When α-CuGaO<sub>2</sub> (under 2.5 GPa pressure) is calculated with r2SCAN, the dilatation ΔV/V is -1.446 %.